Calculated properties

* AlCu₂GaSe₄ (I-4, No. 82): r2SCAN shear modulus 31.9 GPa, Young's modulus 83.1 GPa, Poisson ratio 0.30, density 5.16 g/cm³, hydrostatic bulk modulus 70.9 GPa, universal anisotropy index 0.78
* CoMg₆O₈V (P4/mmm, No. 123): r2SCAN+U shifted to the HSE06 gap refractive index at long wavelengths 1.84, electronic permittivity 3.37, refractive index at 589 nm 1.93, birefringence at long wavelengths 0.067, birefringence at 589 nm 0.246, onset of direct absorption at 1 per μm 2.47 eV